Computed values

## Ta₃Nb₂N₅ (P6̄m2, hexagonal), nitrogen-site carbon (C_N) (next to 6 Nb), x_C = 20%
DFT-HSE06 results
DOS within ~0.4 eV of EF: 0.224 states/eV per atom

## Sr₃CaAl₈ (Cm, monoclinic)
rev-vdW-DF2 results
DOS within ~0.4 eV of EF: 0.494 states/eV per atom

## In4SSe2Te3 (Cm), Ge substituting for In (next to 5 Te), 1 in 12
rVV10 results
remark: doubtful: the cells may differ in a second way, such as a distortion that only some of them made, so their differences needn't come from the stated change
DOS within ~0.4 eV of EF: 0.321 states/eV per atom

## Ti₃Cr₃CN₅ (P3m1, trigonal), nitrogen-site phosphorus (P_N) (site 1 of 5), 1/20 substitution
DFT-r2SCAN results
remark: not the ground state
DOS within ~0.4 eV of EF: 0.361 states/eV per atom
largest atomic spin magnetic moment: 2.616 μ_B

## RhPO₅ (C2/c, monoclinic), neutral oxygen monovacancy (V_O) (site 2 of 3), 28 atoms per supercell
DFT-r2SCAN results
remark: doubtful: the average over energy may be far from the value at the Fermi level itself, and can even change the other way
DOS within ~0.4 eV of EF: 0.279 states/eV per atom

## ZrNb₅N₆ (P6̄m2, hexagonal), neutral niobium monovacancy (V_Nb) (site 3 of 3), 48 atoms per supercell
DFT-HSE06 results
DOS within ~0.4 eV of EF: 0.206 states/eV per atom

## MgAuZn₂ (I4/mmm, tetragonal)
vdW-DF-cx results
DOS within ~0.4 eV of EF: 0.235 states/eV per atom

## TaTiPtAl3 (P63mc)
DFT-PBEsol results
DOS within ~0.4 eV of EF: 0.688 states/eV per atom
excess enthalpy over a mechanical mixture of P63/mmc Ta₂PtAl₃ and P63/mmc Ti₂PtAl₃: 15.25 meV per atom

## In4Ga2N3As3 (P3m1), Cd substituting for In (site 4 of 4), 1 in 16
DFT-r2SCAN results
DOS within ~0.4 eV of EF: 0.127 states/eV per atom

## Hf3Te (P1)
GAM results
DOS within ~0.4 eV of EF: 0.650 states/eV per atom

## MgHfPtZn (F-43m), Al substituting for Pt, 25% Al
DFT-PBEsol results
DOS within ~0.4 eV of EF: 0.337 states/eV per atom

## Cr₃Mo₃Ge₂ (R32, rhombohedral)
OFR2 results
DOS within ~0.4 eV of EF: 0.691 states/eV per atom